Relaxed structures from a DFT study of the reaction AsH2C(CH3)3(g) + CH3* → AsHC(CH3)3* + CH4(g) (exchange with a surface group; the molecule's H atom bonds to the surface group's C atom, and the rest of the molecule stays on the surface) at a surface Ga atom on otherwise clean GaAs(110)

They can include metastable forms and reference structures, such as a clean host or a free molecule. Learned potentials proposed many of the starting structures, and made any amorphous part.

A slab (As30CGa30H16), relaxed in r2SCAN+rVV10 with the first 24 atoms held:
77
Lattice="11.9806 0 0 0 11.2954 0 0 0 27.5" pbc="T T F"
H 0 0.529 6.033
H 3.994 0.529 6.033
H 7.987 0.529 6.033
H 1.997 3.73 6
H 5.99 3.73 6
H 9.984 3.73 6
H 0 6.176 6.033
H 3.994 6.176 6.033
H 7.987 6.176 6.033
H 1.997 9.378 6
H 5.99 9.378 6
H 9.984 9.378 6
As 0 1.412 7.282
As 3.994 1.412 7.282
As 7.987 1.412 7.282
Ga 1.997 2.824 7.282
Ga 5.99 2.824 7.282
Ga 9.984 2.824 7.282
As 0 7.06 7.282
As 3.994 7.06 7.282
As 7.987 7.06 7.282
Ga 1.997 8.472 7.282
Ga 5.99 8.472 7.282
Ga 9.984 8.472 7.282
Ga 4.005 5.573 9.243
Ga 7.982 5.57 9.239
Ga 11.976 5.57 9.238
Ga 0 11.218 9.242
Ga 3.995 11.216 9.229
Ga 7.985 11.224 9.243
As 1.998 4.168 9.286
As 5.992 4.151 9.306
As 9.982 4.16 9.294
As 1.997 9.805 9.295
As 5.992 9.805 9.295
As 9.981 9.811 9.289
As 3.999 1.335 11.229
Ga 1.989 2.739 11.247
As 7.986 1.323 11.261
As 11.976 1.322 11.264
Ga 9.977 2.747 11.27
Ga 6.003 2.754 11.303
As 3.999 6.952 11.277
As 7.992 6.956 11.266
As 11.97 6.962 11.258
Ga 1.997 8.367 11.255
Ga 5.997 8.376 11.259
Ga 9.98 8.39 11.256
As 1.994 4.199 13.229
As 1.988 9.816 13.244
As 9.967 9.834 13.241
Ga 4.003 11.188 13.207
As 6.006 4.108 13.326
As 9.971 4.158 13.282
Ga 4.05 5.573 13.345
Ga 7.958 5.581 13.327
Ga 11.958 5.596 13.319
As 6.016 9.821 13.25
Ga 11.972 11.235 13.315
Ga 7.984 11.294 13.345
Ga 1.833 2.403 14.801
Ga 1.994 7.981 14.805
Ga 5.996 7.99 14.818
Ga 9.985 8.004 14.803
Ga 9.948 2.317 14.86
As 4.036 1.432 15.127
Ga 6.195 2.775 15.404
As 7.99 1.112 15.507
As 11.949 1.115 15.509
As 3.992 6.815 15.485
As 7.997 6.813 15.476
As 11.976 6.805 15.474
H 3.815 0.461 16.265
C 5.982 3.772 17.084
H 5.083 4.388 17.068
H 6.846 4.417 17.249
H 5.913 3.058 17.907

A slab (As31C5Ga30H27), relaxed in r2SCAN+rVV10 with the first 24 atoms held:
93
Lattice="11.9806 0 0 0 11.2954 0 0 0 27.5" pbc="T T F"
H 0 0.529 6.033
H 3.994 0.529 6.033
H 7.987 0.529 6.033
H 1.997 3.73 6
H 5.99 3.73 6
H 9.984 3.73 6
H 0 6.176 6.033
H 3.994 6.176 6.033
H 7.987 6.176 6.033
H 1.997 9.378 6
H 5.99 9.378 6
H 9.984 9.378 6
As 0 1.412 7.282
As 3.994 1.412 7.282
As 7.987 1.412 7.282
Ga 1.997 2.824 7.282
Ga 5.99 2.824 7.282
Ga 9.984 2.824 7.282
As 0 7.06 7.282
As 3.994 7.06 7.282
As 7.987 7.06 7.282
Ga 1.997 8.472 7.282
Ga 5.99 8.472 7.282
Ga 9.984 8.472 7.282
Ga 4.004 5.573 9.244
Ga 7.982 5.573 9.242
Ga 11.976 5.572 9.238
Ga -0.001 11.216 9.239
Ga 3.999 11.212 9.226
Ga 7.981 11.222 9.24
As 1.998 4.168 9.286
As 5.992 4.153 9.306
As 9.982 4.161 9.293
As 1.998 9.805 9.295
As 5.992 9.799 9.299
As 9.979 9.811 9.29
As 4.001 1.333 11.228
Ga 1.99 2.735 11.243
As 7.986 1.321 11.259
As 11.977 1.317 11.263
Ga 9.98 2.74 11.264
Ga 6.004 2.755 11.304
As 3.999 6.955 11.275
As 7.991 6.956 11.269
As 11.968 6.968 11.257
Ga 1.997 8.37 11.258
Ga 5.997 8.375 11.272
Ga 9.976 8.393 11.26
As 1.999 4.21 13.214
Ga 4.018 11.178 13.2
As 6.001 4.117 13.324
As 9.968 4.16 13.267
Ga 4.052 5.594 13.348
Ga 7.957 5.587 13.333
Ga 11.958 5.592 13.309
As 1.993 9.814 13.253
As 6.016 9.798 13.258
As 9.962 9.83 13.254
Ga 11.972 11.227 13.312
Ga 7.968 11.282 13.333
Ga 9.96 2.327 14.842
Ga 1.823 2.422 14.78
Ga 1.995 7.973 14.81
Ga 9.979 7.988 14.81
As 4.02 1.439 15.113
Ga 6.001 8.156 15.054
Ga 6.184 2.781 15.391
As 7.994 1.133 15.486
As 11.953 1.123 15.504
As 3.991 6.814 15.474
As 7.998 6.796 15.468
As 11.976 6.796 15.47
H 3.761 0.478 16.255
C 5.966 3.769 17.082
H 5.054 4.367 17.065
H 6.82 4.432 17.234
As 6.23 9.544 17.243
H 5.771 10.972 17.393
H 7.672 9.751 17.619
H 5.918 3.057 17.909
H 3.578 8.323 18
H 5.555 6.724 18.14
H 3.655 9.911 18.793
C 5.504 8.759 18.924
C 3.984 8.87 18.853
H 7.034 7.203 18.984
C 5.946 7.3 18.981
H 3.551 8.436 19.76
H 5.565 6.846 19.901
C 6.051 9.546 20.109
H 5.776 10.601 20.058
H 7.138 9.476 20.174
H 5.633 9.135 21.034

A slab (As31C5Ga30H27), relaxed in r2SCAN+rVV10 with the first 24 atoms held:
93
Lattice="11.9806 0 0 0 11.2954 0 0 0 27.5" pbc="T T F"
H 0 0.529 6.033
H 3.994 0.529 6.033
H 7.987 0.529 6.033
H 1.997 3.73 6
H 5.99 3.73 6
H 9.984 3.73 6
H 0 6.176 6.033
H 3.994 6.176 6.033
H 7.987 6.176 6.033
H 1.997 9.378 6
H 5.99 9.378 6
H 9.984 9.378 6
As 0 1.412 7.282
As 3.994 1.412 7.282
As 7.987 1.412 7.282
Ga 1.997 2.824 7.282
Ga 5.99 2.824 7.282
Ga 9.984 2.824 7.282
As 0 7.06 7.282
As 3.994 7.06 7.282
As 7.987 7.06 7.282
Ga 1.997 8.472 7.282
Ga 5.99 8.472 7.282
Ga 9.984 8.472 7.282
Ga 4.005 5.576 9.248
Ga 7.982 5.572 9.238
Ga 11.975 5.572 9.238
Ga 0.001 11.215 9.239
Ga 3.999 11.21 9.222
Ga 7.979 11.222 9.243
As 1.998 4.171 9.285
As 5.992 4.153 9.306
As 9.982 4.159 9.294
As 1.998 9.803 9.296
As 5.991 9.797 9.303
As 9.979 9.814 9.288
As 4.001 1.334 11.218
Ga 1.992 2.738 11.241
As 0 1.316 11.261
As 7.985 1.32 11.264
Ga 9.982 2.736 11.263
Ga 6.003 2.754 11.302
As 3.999 6.953 11.286
As 7.991 6.961 11.258
As 11.966 6.968 11.256
Ga 1.997 8.368 11.261
Ga 5.995 8.379 11.284
Ga 9.977 8.396 11.257
As 1.996 4.214 13.211
As 9.965 9.833 13.25
Ga 4.015 11.187 13.192
As 6 4.117 13.319
As 9.968 4.15 13.267
Ga 7.96 5.58 13.305
Ga 11.953 5.591 13.307
As 1.996 9.815 13.255
As 6.015 9.806 13.275
Ga 11.974 11.227 13.311
Ga 7.97 11.284 13.342
Ga 4.049 5.595 13.366
Ga 1.813 2.424 14.774
Ga 2.006 7.975 14.816
Ga 9.992 7.988 14.796
Ga 9.947 2.32 14.851
Ga 6.006 8.132 15.038
As 4.015 1.455 15.095
Ga 6.193 2.789 15.39
As 8.018 6.781 15.438
As 7.984 1.12 15.504
As 11.948 1.121 15.504
As 0.001 6.796 15.464
As 3.993 6.814 15.501
H 3.747 0.472 16.212
C 6.015 3.813 17.064
H 5.108 4.418 17.061
H 6.878 4.474 17.166
As 6.398 9.128 17.443
H 5.396 0.683 17.681
H 7.815 9.579 17.687
H 3.561 10.131 17.722
H 5.992 3.128 17.913
H 6.502 7.805 18.16
C 5.696 0.337 18.67
C 3.939 9.822 18.699
H 6.754 0.572 18.799
H 3.748 8.753 18.816
C 5.42 10.148 18.866
H 5.127 0.91 19.41
H 3.361 10.353 19.464
C 5.926 9.686 20.227
H 6.998 9.857 20.34
H 5.723 8.628 20.398
H 5.414 10.257 21.01

A slab (As31C5Ga30H27), relaxed in r2SCAN+rVV10 with the first 24 atoms held:
93
Lattice="11.9806 0 0 0 11.2954 0 0 0 27.5" pbc="T T F"
H 0 0.529 6.033
H 3.994 0.529 6.033
H 7.987 0.529 6.033
H 1.997 3.73 6
H 5.99 3.73 6
H 9.984 3.73 6
H 0 6.176 6.033
H 3.994 6.176 6.033
H 7.987 6.176 6.033
H 1.997 9.378 6
H 5.99 9.378 6
H 9.984 9.378 6
As 0 1.412 7.282
As 3.994 1.412 7.282
As 7.987 1.412 7.282
Ga 1.997 2.824 7.282
Ga 5.99 2.824 7.282
Ga 9.984 2.824 7.282
As 0 7.06 7.282
As 3.994 7.06 7.282
As 7.987 7.06 7.282
Ga 1.997 8.472 7.282
Ga 5.99 8.472 7.282
Ga 9.984 8.472 7.282
Ga 0.001 5.568 9.236
Ga 3.999 5.568 9.24
Ga 7.98 5.567 9.237
Ga -0.001 11.222 9.241
Ga 3.995 11.219 9.233
Ga 7.986 11.226 9.244
As 1.999 4.159 9.296
As 5.99 4.151 9.304
As 9.982 4.162 9.294
As 1.997 9.807 9.293
As 5.992 9.807 9.295
As 9.982 9.812 9.287
As 4 1.34 11.235
Ga 2 8.366 11.249
Ga 9.976 8.38 11.244
As 7.987 1.328 11.262
As 11.977 1.328 11.257
Ga 1.99 2.744 11.273
Ga 6.003 2.758 11.304
Ga 9.98 2.751 11.273
As 3.997 6.947 11.274
As 7.989 6.951 11.263
As 11.973 6.96 11.258
Ga 5.994 8.372 11.257
As 1.99 9.83 13.225
As 6.008 9.831 13.24
As 9.967 9.835 13.213
Ga 3.999 11.208 13.223
As 6.002 4.115 13.327
As 1.993 4.169 13.264
As 9.978 4.156 13.296
Ga 4.028 5.563 13.338
Ga 7.961 5.573 13.323
Ga 11.978 5.584 13.313
Ga 11.969 11.24 13.297
Ga 7.984 11.287 13.335
Ga 2.006 8.01 14.785
Ga 6.018 8.006 14.805
Ga 9.971 8.024 14.781
Ga 9.95 2.288 14.85
As 4.026 1.44 15.136
Ga 1.831 2.561 15.075
Ga 6.179 2.759 15.388
As 11.978 6.848 15.447
As 7.981 1.105 15.5
As 11.948 1.079 15.462
As 4.004 6.847 15.466
As 8.004 6.815 15.476
H 3.899 0.478 16.299
H 5.315 4.586 17.002
C 6.062 3.794 17.065
H 2.138 5.395 17.168
As 1.919 3.913 17.272
H 7.03 4.253 17.275
H 10.899 3.183 17.37
H 11.043 4.938 17.594
H 5.81 3.119 17.886
H 3.149 3.574 18.074
C 11.133 3.971 18.091
H 0.499 1.586 18.531
C 0.533 3.76 18.702
H 10.382 3.923 18.886
C 0.657 2.357 19.289
H 0.726 5.832 19.336
H 1.632 2.197 19.755
C 0.827 4.827 19.75
H 11.872 2.226 20.059
H 1.829 4.722 20.171
H 0.106 4.728 20.569

A slab (As31C5Ga30H27), relaxed in r2SCAN+rVV10 with the first 24 atoms held:
93
Lattice="11.9806 0 0 0 11.2954 0 0 0 27.5" pbc="T T F"
H 0 0.529 6.033
H 3.994 0.529 6.033
H 7.987 0.529 6.033
H 1.997 3.73 6
H 5.99 3.73 6
H 9.984 3.73 6
H 0 6.176 6.033
H 3.994 6.176 6.033
H 7.987 6.176 6.033
H 1.997 9.378 6
H 5.99 9.378 6
H 9.984 9.378 6
As 0 1.412 7.282
As 3.994 1.412 7.282
As 7.987 1.412 7.282
Ga 1.997 2.824 7.282
Ga 5.99 2.824 7.282
Ga 9.984 2.824 7.282
As 0 7.06 7.282
As 3.994 7.06 7.282
As 7.987 7.06 7.282
Ga 1.997 8.472 7.282
Ga 5.99 8.472 7.282
Ga 9.984 8.472 7.282
Ga 0.002 5.567 9.236
Ga 3.998 5.568 9.24
Ga 7.982 5.567 9.237
Ga 0 11.222 9.242
Ga 3.995 11.217 9.231
Ga 7.986 11.225 9.243
As 1.999 4.159 9.296
As 5.99 4.153 9.303
As 9.983 4.161 9.295
As 1.997 9.806 9.294
As 5.992 9.806 9.294
As 9.983 9.812 9.287
As 3.998 1.338 11.233
Ga 9.983 8.381 11.246
As 7.984 1.326 11.26
As 11.975 1.327 11.261
Ga 1.989 2.743 11.273
Ga 9.977 2.748 11.274
Ga 6.001 2.756 11.3
As 3.997 6.95 11.273
As 7.994 6.953 11.263
As 11.976 6.957 11.26
Ga 1.998 8.37 11.255
Ga 5.996 8.37 11.256
As 1.989 9.831 13.237
As 6.008 9.818 13.243
As 9.972 9.84 13.213
Ga 4.006 11.201 13.216
As 6.003 4.115 13.321
As 1.997 4.172 13.26
As 9.976 4.154 13.295
Ga 4.027 5.564 13.333
Ga 7.961 5.574 13.32
Ga 11.975 5.583 13.318
Ga 7.985 11.279 13.329
Ga 11.972 11.251 13.311
Ga 1.981 8.003 14.794
Ga 5.993 7.992 14.811
Ga 9.952 8.03 14.78
Ga 9.963 2.296 14.862
As 4.055 1.433 15.127
Ga 1.868 2.571 15.078
Ga 6.207 2.755 15.376
As 7.996 1.093 15.491
As 11.969 1.106 15.478
As 3.976 6.829 15.472
As 7.99 6.813 15.476
As 11.949 6.845 15.453
H 3.933 0.465 16.286
H 5.564 4.717 16.947
C 6.157 3.807 17.051
As 2.093 3.896 17.26
H 7.175 4.098 17.312
H 1.433 5.244 17.374
H 3.506 4.275 17.591
H 5.752 3.193 17.86
H 1.725 1.011 18.109
H 11.584 2.383 18.129
C 2.106 1.602 18.945
H 3.198 1.614 18.896
C 1.522 3.011 18.947
H 11.544 3.973 18.915
C 11.978 2.972 18.96
H 1.82 1.092 19.871
H 11.641 2.502 19.889
C 2.056 3.826 20.119
H 3.147 3.865 20.121
H 1.674 4.849 20.11
H 1.735 3.357 21.056

A slab (As31C5Ga30H27), relaxed in r2SCAN+rVV10 with the first 24 atoms held:
93
Lattice="11.9806 0 0 0 11.2954 0 0 0 27.5" pbc="T T F"
H 0 0.529 6.033
H 3.994 0.529 6.033
H 7.987 0.529 6.033
H 1.997 3.73 6
H 5.99 3.73 6
H 9.984 3.73 6
H 0 6.176 6.033
H 3.994 6.176 6.033
H 7.987 6.176 6.033
H 1.997 9.378 6
H 5.99 9.378 6
H 9.984 9.378 6
As 0 1.412 7.282
As 3.994 1.412 7.282
As 7.987 1.412 7.282
Ga 1.997 2.824 7.282
Ga 5.99 2.824 7.282
Ga 9.984 2.824 7.282
As 0 7.06 7.282
As 3.994 7.06 7.282
As 7.987 7.06 7.282
Ga 1.997 8.472 7.282
Ga 5.99 8.472 7.282
Ga 9.984 8.472 7.282
Ga 4.005 5.569 9.24
Ga 7.987 5.567 9.237
Ga 11.97 5.569 9.236
Ga -0.001 11.221 9.241
Ga 3.996 11.215 9.227
Ga 7.985 11.228 9.248
As 1.997 4.17 9.287
As 5.993 4.152 9.305
As 9.981 4.153 9.301
As 1.997 9.805 9.293
As 5.993 9.805 9.295
As 9.98 9.813 9.288
As 4 1.343 11.224
Ga 1.988 2.743 11.249
Ga 1.999 8.36 11.248
As 7.986 1.326 11.269
As 11.975 1.328 11.259
Ga 9.976 2.749 11.29
Ga 6.007 2.758 11.306
As 4 6.944 11.277
As 7.994 6.95 11.266
As 11.968 6.962 11.258
Ga 5.998 8.368 11.256
Ga 9.976 8.391 11.253
As 1.988 4.198 13.244
As 1.986 9.821 13.221
As 6.021 9.826 13.236
As 9.96 9.854 13.225
Ga 4.006 11.181 13.188
As 6.009 4.106 13.336
As 9.975 4.13 13.306
Ga 4.048 5.565 13.345
Ga 7.976 5.564 13.323
Ga 11.939 5.585 13.313
Ga 11.97 11.243 13.302
Ga 7.981 0.022 13.364
Ga 1.843 2.381 14.797
Ga 2.006 8.001 14.784
Ga 5.974 8.005 14.803
Ga 9.974 8.033 14.783
As 4.047 1.414 15.118
Ga 9.972 2.47 15.116
Ga 6.2 2.761 15.413
As 11.975 6.846 15.448
As 7.997 1.114 15.514
As 11.964 1.082 15.481
As 3.983 6.818 15.488
As 7.985 6.843 15.455
H 3.821 0.436 16.25
C 5.906 3.804 17.065
H 4.891 4.203 17.086
H 6.601 4.643 17.125
H 9.898 5.394 17.168
As 9.981 3.898 17.283
H 0.988 3.204 17.456
H 0.809 4.938 17.776
H 6.054 3.152 17.928
H 8.708 3.673 18.057
C 0.719 3.942 18.214
H 11.384 1.519 18.494
C 11.301 3.68 18.764
H 1.445 3.86 19.029
C 11.173 2.25 19.277
H 11.044 5.715 19.494
H 10.176 2.051 19.676
C 10.955 4.689 19.854
H 11.895 2.093 20.084
H 9.943 4.542 20.236
H 11.651 4.563 20.69

A slab (As31C4Ga30H23), relaxed in r2SCAN+rVV10 with the first 24 atoms held:
88
Lattice="11.9806 0 0 0 11.2954 0 0 0 27.5" pbc="T T F"
H 0 0.529 6.033
H 3.994 0.529 6.033
H 7.987 0.529 6.033
H 1.997 3.73 6
H 5.99 3.73 6
H 9.984 3.73 6
H 0 6.176 6.033
H 3.994 6.176 6.033
H 7.987 6.176 6.033
H 1.997 9.378 6
H 5.99 9.378 6
H 9.984 9.378 6
As 0 1.412 7.282
As 3.994 1.412 7.282
As 7.987 1.412 7.282
Ga 1.997 2.824 7.282
Ga 5.99 2.824 7.282
Ga 9.984 2.824 7.282
As 0 7.06 7.282
As 3.994 7.06 7.282
As 7.987 7.06 7.282
Ga 1.997 8.472 7.282
Ga 5.99 8.472 7.282
Ga 9.984 8.472 7.282
Ga 0.004 5.568 9.235
Ga 3.983 5.572 9.245
Ga 7.993 5.57 9.237
Ga 0.002 11.225 9.244
Ga 3.992 11.214 9.224
Ga 7.986 11.219 9.243
As 1.996 4.15 9.312
As 5.989 4.17 9.286
As 9.985 4.159 9.294
As 1.995 9.805 9.293
As 5.99 9.803 9.296
As 9.986 9.813 9.289
As 3.989 1.338 11.22
Ga 5.995 2.745 11.249
As -0.001 1.326 11.263
As 7.987 1.324 11.266
Ga 9.986 2.746 11.272
Ga 1.983 2.755 11.317
As 3.988 6.947 11.283
As 8.001 6.959 11.259
As 11.973 6.954 11.257
Ga 1.989 8.37 11.255
Ga 5.994 8.36 11.255
Ga 9.987 8.393 11.257
As 5.99 4.2 13.237
As 1.97 9.826 13.235
As 6.007 9.803 13.244
As 10 9.845 13.24
Ga 3.995 11.169 13.176
Ga 0.006 0.008 13.347
As 9.993 4.158 13.284
Ga 0.025 5.578 13.314
Ga 8.006 5.595 13.324
Ga 7.992 11.241 13.32
As 1.982 4.111 13.35
Ga 3.938 5.577 13.361
Ga 6.144 2.404 14.812
Ga 1.996 8.001 14.803
Ga 5.982 7.975 14.815
Ga 9.968 8.01 14.791
Ga 10.013 2.322 14.867
As 3.955 1.401 15.087
Ga 1.812 2.766 15.432
As 11.966 6.83 15.441
As 8.014 1.119 15.517
As 11.974 1.119 15.516
As 3.981 6.816 15.505
As 7.989 6.804 15.48
H 4.167 0.44 16.234
H 11.604 4.345 17.22
As 2.694 3.598 17.558
H 1.239 6.238 17.948
H 2.608 2.138 18.001
H 11.641 2.793 18.083
C 11.772 3.872 18.192
C 1.167 4.212 18.748
H 10.994 4.238 18.874
C 1.332 5.721 18.904
H 2.303 5.972 19.335
H 0.553 6.111 19.568
H 1.218 2.45 20.027
C 1.371 3.529 20.096
H 2.373 3.707 20.493
H 0.652 3.928 20.82

A slab (As31C4Ga30H23), relaxed in r2SCAN+rVV10 with the first 24 atoms held:
88
Lattice="11.9806 0 0 0 11.2954 0 0 0 27.5" pbc="T T F"
H 0 0.529 6.033
H 3.994 0.529 6.033
H 7.987 0.529 6.033
H 1.997 3.73 6
H 5.99 3.73 6
H 9.984 3.73 6
H 0 6.176 6.033
H 3.994 6.176 6.033
H 7.987 6.176 6.033
H 1.997 9.378 6
H 5.99 9.378 6
H 9.984 9.378 6
As 0 1.412 7.282
As 3.994 1.412 7.282
As 7.987 1.412 7.282
Ga 1.997 2.824 7.282
Ga 5.99 2.824 7.282
Ga 9.984 2.824 7.282
As 0 7.06 7.282
As 3.994 7.06 7.282
As 7.987 7.06 7.282
Ga 1.997 8.472 7.282
Ga 5.99 8.472 7.282
Ga 9.984 8.472 7.282
Ga 0.005 5.572 9.241
Ga 3.984 5.574 9.243
Ga 7.991 5.572 9.239
Ga 0.003 11.223 9.241
Ga 3.991 11.214 9.229
Ga 7.988 11.218 9.241
As 1.996 4.154 9.304
As 5.988 4.168 9.287
As 9.986 4.161 9.293
As 1.995 9.803 9.297
As 5.99 9.805 9.295
As 9.987 9.811 9.289
As 3.985 1.331 11.233
Ga 5.994 2.738 11.247
As 0.004 1.322 11.257
As 7.992 1.326 11.261
Ga 9.992 2.745 11.268
Ga 1.984 2.754 11.298
As 3.989 6.95 11.279
As 7.997 6.965 11.259
As 11.975 6.955 11.27
Ga 1.991 8.373 11.265
Ga 5.99 8.371 11.258
Ga 9.988 8.393 11.259
As 5.992 4.2 13.229
As 6.002 9.822 13.246
As 10 9.843 13.241
Ga 3.98 11.183 13.214
As 1.982 4.104 13.322
As 9.995 4.162 13.276
Ga 0.031 5.578 13.332
Ga 3.937 5.573 13.349
Ga 8.007 5.598 13.319
As 1.975 9.804 13.267
Ga 7.994 11.243 13.311
Ga 0.014 11.288 13.334
Ga 6.144 2.412 14.809
Ga 1.993 7.964 14.842
Ga 5.994 7.977 14.794
Ga 9.985 8.006 14.793
Ga 10.005 2.325 14.851
As 3.937 1.438 15.131
Ga 1.789 2.787 15.418
As 8.01 1.12 15.511
As 11.968 1.117 15.495
As 4.009 6.8 15.496
As 7.995 6.81 15.471
As 11.957 6.802 15.486
H 4.144 0.485 16.287
As 2.116 4.311 17.311
H 11.271 3.04 17.636
H 3.45 3.671 17.684
H 1.161 1.376 18.151
H 11.321 4.675 18.316
C 11.57 3.628 18.508
C 1.072 3.449 18.818
C 1.415 1.98 19.023
H 2.477 1.846 19.238
H 10.968 3.286 19.357
H 0.848 1.583 19.875
H 1.208 5.31 19.946
C 1.443 4.25 20.064
H 2.506 4.161 20.298
H 0.879 3.873 20.925

A slab (As31C4Ga30H23), relaxed in r2SCAN+rVV10 with the first 24 atoms held:
88
Lattice="11.9806 0 0 0 11.2954 0 0 0 27.5" pbc="T T F"
H 0 0.529 6.033
H 3.994 0.529 6.033
H 7.987 0.529 6.033
H 1.997 3.73 6
H 5.99 3.73 6
H 9.984 3.73 6
H 0 6.176 6.033
H 3.994 6.176 6.033
H 7.987 6.176 6.033
H 1.997 9.378 6
H 5.99 9.378 6
H 9.984 9.378 6
As 0 1.412 7.282
As 3.994 1.412 7.282
As 7.987 1.412 7.282
Ga 1.997 2.824 7.282
Ga 5.99 2.824 7.282
Ga 9.984 2.824 7.282
As 0 7.06 7.282
As 3.994 7.06 7.282
As 7.987 7.06 7.282
Ga 1.997 8.472 7.282
Ga 5.99 8.472 7.282
Ga 9.984 8.472 7.282
Ga 0.005 5.567 9.235
Ga 3.983 5.573 9.245
Ga 7.994 5.57 9.237
Ga 0.003 11.226 9.245
Ga 3.992 11.215 9.223
Ga 7.987 11.22 9.243
As 1.996 4.15 9.312
As 5.989 4.17 9.287
As 9.986 4.158 9.294
As 1.996 9.805 9.293
As 5.99 9.803 9.296
As 9.987 9.813 9.29
As 3.989 1.337 11.218
Ga 5.996 2.745 11.25
As 0 1.326 11.266
As 7.988 1.324 11.266
Ga 9.987 2.746 11.272
Ga 1.984 2.755 11.318
As 3.989 6.949 11.282
As 8.003 6.959 11.259
As 11.974 6.953 11.258
Ga 1.988 8.37 11.255
Ga 5.997 8.359 11.253
Ga 9.99 8.394 11.258
As 5.991 4.201 13.238
As 1.969 9.826 13.236
As 6.01 9.801 13.241
As 10.001 9.847 13.241
Ga 3.996 11.162 13.169
As 9.994 4.158 13.283
Ga 0.027 5.578 13.315
Ga 8.007 5.596 13.324
Ga 7.993 11.242 13.32
Ga 0.007 0.012 13.353
As 1.985 4.112 13.35
Ga 3.94 5.579 13.359
Ga 6.145 2.404 14.812
Ga 1.994 8 14.804
Ga 5.981 7.975 14.814
Ga 9.967 8.011 14.79
Ga 10.015 2.324 14.868
As 3.96 1.392 15.078
Ga 1.826 2.767 15.433
As 11.964 6.829 15.443
As 8.016 1.12 15.517
As 11.979 1.129 15.523
As 3.981 6.817 15.504
As 7.989 6.805 15.479
H 4.173 0.435 16.228
H 11.674 4.359 17.274
As 2.764 3.587 17.541
H 1.353 6.252 17.886
H 2.644 2.135 18.002
H 11.736 2.825 18.166
C 11.871 3.905 18.249
C 1.283 4.255 18.755
H 11.116 4.287 18.948
C 1.463 5.767 18.857
H 2.446 6.024 19.257
H 0.703 6.187 19.525
H 1.357 2.536 20.091
C 1.524 3.614 20.119
H 2.54 3.794 20.477
H 0.832 4.045 20.851

A slab (As31C4Ga30H23), relaxed in r2SCAN+rVV10 with the first 24 atoms held:
88
Lattice="11.9806 0 0 0 11.2954 0 0 0 27.5" pbc="T T F"
H 0 0.529 6.033
H 3.994 0.529 6.033
H 7.987 0.529 6.033
H 1.997 3.73 6
H 5.99 3.73 6
H 9.984 3.73 6
H 0 6.176 6.033
H 3.994 6.176 6.033
H 7.987 6.176 6.033
H 1.997 9.378 6
H 5.99 9.378 6
H 9.984 9.378 6
As 0 1.412 7.282
As 3.994 1.412 7.282
As 7.987 1.412 7.282
Ga 1.997 2.824 7.282
Ga 5.99 2.824 7.282
Ga 9.984 2.824 7.282
As 0 7.06 7.282
As 3.994 7.06 7.282
As 7.987 7.06 7.282
Ga 1.997 8.472 7.282
Ga 5.99 8.472 7.282
Ga 9.984 8.472 7.282
Ga 0.004 5.57 9.239
Ga 3.983 5.572 9.244
Ga 7.991 5.571 9.238
Ga 0.003 11.225 9.243
Ga 3.992 11.214 9.227
Ga 7.988 11.219 9.242
As 1.995 4.152 9.307
As 5.989 4.169 9.286
As 9.986 4.16 9.295
As 1.995 9.804 9.295
As 5.99 9.804 9.296
As 9.987 9.811 9.289
As 3.987 1.34 11.224
Ga 5.998 2.742 11.247
As 0.001 1.322 11.262
As 7.994 1.327 11.262
Ga 9.993 2.749 11.274
Ga 1.982 2.756 11.308
As 3.989 6.946 11.282
As 7.997 6.96 11.26
As 11.975 6.953 11.266
Ga 1.992 8.369 11.258
Ga 5.99 8.368 11.26
Ga 9.986 8.387 11.253
As 5.997 4.204 13.23
As 1.973 9.815 13.246
As 5.998 9.828 13.243
As 9.993 9.833 13.233
Ga 3.975 11.192 13.197
As 1.982 4.106 13.34
As 10.001 4.153 13.291
Ga 0.03 5.581 13.331
Ga 8.016 5.596 13.325
Ga 7.996 11.243 13.312
Ga 0.001 11.28 13.335
Ga 3.94 5.572 13.357
Ga 6.157 2.411 14.801
Ga 1.997 7.988 14.82
Ga 6.003 7.991 14.797
Ga 9.987 8.007 14.797
Ga 10.029 2.312 14.874
As 3.947 1.439 15.119
Ga 1.778 2.773 15.422
As 0 1.081 15.499
As 8.017 1.116 15.512
As 4.012 6.825 15.489
As 7.997 6.811 15.476
As 11.973 6.817 15.477
H 4.183 0.463 16.25
H 2.404 5.194 17.111
H 4.432 2.931 17.487
As 1.468 4.054 17.476
H 2.606 1.18 18.017
C 4.191 3.404 18.441
H 4.442 4.464 18.361
C 2.73 3.204 18.817
C 2.386 1.724 18.937
H 1.329 1.574 19.169
H 4.838 2.959 19.207
H 2.972 1.268 19.743
C 2.441 3.914 20.14
H 2.642 4.985 20.071
H 1.403 3.782 20.449
H 3.084 3.503 20.926
